First-principles data

We ran PET-OMat-S (machine-learned potential) on SnGe₂ (space group #58) (remark: doubtful: it relaxed to a cell whose proportions differ from the given one's by over 8%; without LO-TO splitting) and found that its top optical phonon is 197 cm-1.

When Pb5S4Se (space group C2/m) is calculated with PBEsol (remark: without LO-TO splitting), the top optical phonon is 216 cm-1.

When V₆RhNi (space group #200) is calculated with HSE06 (remark: without LO-TO splitting), the top optical phonon is 325 cm-1.

We ran MACE-MPA-0+D3(BJ) (machine-learned potential) on InSbSeTe₂ (space group #12) (+2% uniaxial strain along [010]) (remark: without LO-TO splitting) and found that its top optical phonon is 167 cm-1.

When ScAgSiSn (space group #47) is calculated with HSE06 (remark: without LO-TO splitting), the top optical phonon is 267 cm-1.

We ran r²SCAN on Ba5TeSe4 (space group Immm) (remark: without LO-TO splitting) and found that its top optical phonon is 149 cm-1.

When KAgCl2 (space group R-3m) is calculated with r²SCAN (remark: without LO-TO splitting), the top optical phonon is 322 cm-1.

We ran LDA on Co₃Ni (space group #221) (at 3 GPa) (remark: without LO-TO splitting) and found that its top optical phonon is 279 cm-1.

When Sc2Se (space group I4/mmm) is calculated with PET-OMAD-S (machine-learned potential) (remark: without LO-TO splitting), the top optical phonon is 300 cm-1.

We ran HSE06 on D022 TaNi₃ (space group #139) (remark: without LO-TO splitting) and found that its top optical phonon is 260 cm-1.

When GaSCl (space group #11) is calculated with r2SCAN+D3(BJ) (remark: without LO-TO splitting), the top optical phonon is 442 cm-1.

When ordered Cd₀.₅Hg₀.₅Se (space group #160) is calculated with r²SCAN (remark: without LO-TO splitting), the top optical phonon is 180 cm-1.